At the HSE06 level, cubic Nb₆MnIn (space group Pm3̄) shows a lowest optical phonon at the zone centre (negative if imaginary) of 97.30 cm⁻¹. According to PET-OMAD-S (machine-learned potential), triclinic NaInBi (space group P1) has a lowest optical phonon at the zone centre (negative if imaginary) of 40.63 cm⁻¹.